With r2SCAN+rVV10, we obtain for imidazole adsorbed on bare Mo(110) (adsorbed as the whole molecule, 0.89 per square nanometre) (remark: this method missed its lab check) an adsorption energy, defined as E(adsorbate/surface) − E(surface) − E(free adsorbate) of -2.57 eV.
Calculations on TaCl5 bound to hydroxylated monoclinic HfO2(-111), areal OH densities: terminal 2.3/nm², bridging 2.3/nm² (adsorbed as the whole molecule, 0.76 per square nanometre) with r2SCAN+rVV10 (remark: not checked against measurements; a bond of the surface opens) yield an adsorption energy, defined as E(adsorbate/surface) − E(surface) − E(free adsorbate) of -2.99 eV.